Simulation summary

bare Cu(111) surface, reaction C6H13S* + H2O → HexSH + OH* at a full inhibitor layer of hexanethiol (bound by HexSH → C6H13S* + ½ H2; 6.1 per nm²), 1.48 nm² supercell by r²SCAN+rVV10 (remark: this method missed its lab check on layers' densities and losses; a higher saddle may lie on the way) -> ΔE_TS (vs. separated reactants) 1.18 eV, largest step barrier relative to a minimum on the path 0.85 eV